ordered AuBr<sub>0.5</sub>I<sub>0.5</sub> (space group No. 113), under 1 GPa pressure / r2SCAN+D3(BJ) / calculated electronic band gap 1.72 eV
MgZrIrCo (space group F-43m) / DFT-LDA / calculated electronic band gap 0.00 eV
YNi<sub>2</sub>GeP (space group No. 107) / DFT-LDA / calculated electronic band gap 0.00 eV
Hf<sub>2</sub>VN<sub>3</sub> (space group No. 71) / HSE06 hybrid DFT / calculated electronic band gap 0.00 eV
Ta<sub>2</sub>V<sub>3</sub>Al (space group No. 166) / r2SCAN meta-GGA / calculated electronic band gap 0.00 eV
CuSn<sub>5</sub> (space group No. 65), at the lattice parameters of AgSn<sub>5</sub> / HSE06 hybrid DFT (remark: doubtful: it relaxed to a cell whose proportions differ from the given one's by over 8%) / calculated electronic band gap 0.00 eV
BSe (space group R-3m), -0.8% biaxial strain in the (0001) plane / r2SCAN+D4 (remark: doubtful: the cell may not be fully relaxed) / calculated electronic band gap 2.17 eV
Zn3GaAlSe6 (space group R3m) / HISS / calculated electronic band gap 0.44 eV